| compound | symmetry | case | method | remark | substitution energy E_sub [eV] |
|---|---|---|---|---|---|
| Sn5Ge4Si3 | P3m1 | Bi substituting for Si (next to 3 Ge and 1 Sn), 1 in 9 | r²SCAN+rVV10 | doubtful | 0.10 |